DFT results

formula	space group	case	functional	result
Al₄Co₄SiGe	C2/m, #12	-	r2SCAN	calculated bandgap energy 0.00 eV
CuRhTi	C2/c, #15	+3% isotropic strain within the (010) plane	PBEsol	lowest zone-center optical phonon frequency (negative if imaginary) 46.23 cm⁻¹